compound; space group; system; functional; calculated bandgap [eV]; measured
V2Fe; P-3m1, #164; pressurized to 2.5 GPa; r2SCAN meta-GGA; 0.00; -
Ti2PdAg; Fm-3m, #225; with the lattice vectors of Sc2PdAg; HSEsol; 0.00; -
TaN; I41md, #109; (001) in-plane biaxial strain of +1.6%; HSE06 hybrid DFT; 1.10; unstrained TaN (ε, hexagonal, P-62m): band gap = 0 eV (a metal, no gap)
BaMg2Zn2; I4/mmm, #139; -; HSE06 hybrid DFT; 0.00; -